Calculated properties

Crystal	System	Theory	Remark	Largest Rh-C bond length inside the adsorbate [Å]
Rh(211) surface with adsorbed Rh(acac)(CO)2	acac: acetylacetonate	rev-vdW-DF2	some starts fell apart, so it may be short-lived	2.01